Simulation summary

GFN1-xTB (tight binding) predicts that W4S7Se (P3m1) has an electron effective mass of 0.60 m_0.
DFT-PBEsol gives ZrTiO4 (P21/m) (remark: doubtful: the cell's symmetry or starting geometry may have kept it from a lower structure) an electron effective mass of 1.25 m_0.
DFT-PBE gives NaKGeF6 (F-43m) an electron effective mass of 0.68 m_0.
DFT (LDA) predicts that PbZrO3 (Amm2) (biaxial ε_∥ = -1.6%, (010) plane) has an electron effective mass of 0.32 m_0.
AM05 predicts that YAlO3 (Imma) (+1.5% uniaxial strain along [001], other dimensions held) has an electron effective mass of 0.80 m_0.
DFT-PBEsol gives InScAl2N4 (P-42m) an electron effective mass of 0.27 m_0.
DFT-PBEsol gives KAgCl2 (P-3m1) an electron effective mass of 0.37 m_0.
GLLB-SC predicts that SnSi2O6 (C2) (at 16 GPa) has an electron effective mass of 0.48 m_0.